Computed values

Ga4Ti7O16 (space group R-3m) by DFT (r2SCAN) (remark: the magnetic order is undecided) -> magnetic moment 0.04 μB per atom
Mg4N12Ti7 (space group C2, no. 5) by DFT (r2SCAN) -> magnetic moment 0.00 μB per atom
CuNa3NbO12Ta3 (space group R3, no. 146) by DFT (r2SCAN) -> magnetic moment 0.00 μB per atom
In6NaSb6 (space group R-3m, no. 166) by r2SCAN+rVV10 -> magnetic moment 0.00 μB per atom
PdAlTe2 (space group P-3m1) by r2SCAN+rVV10 -> magnetic moment 0.00 μB per atom
ordered CsIn0.25Ga0.75Se2 (space group Cc, no. 9) by DFT (r2SCAN) -> magnetic moment 0.00 μB per atom
CaO4Rb2Sn (space group Pnnm, no. 58) by r2SCAN+rVV10 -> magnetic moment 0.00 μB per atom
CeLa2O10Ti2Y (space group Pm, no. 6) by DFT (r2SCAN) (remark: the magnetic order is undecided) -> magnetic moment 0.06 μB per atom
Ga5Hf5In7Sn3 (space group F222, no. 22) by DFT (LDA) -> magnetic moment 0.00 μB per atom
Mg14Rh6IrCu21 (space group P-1) by DFT (r2SCAN) -> magnetic moment 0.00 μB per atom
ordered Sn0.25Ge0.25Si0.5H (space group Pm, no. 6) by DFT (r2SCAN) -> magnetic moment 0.00 μB per atom
BaC3Si6Th2W6 (space group Cmmm, no. 65) by DFT (r2SCAN) -> magnetic moment 0.00 μB per atom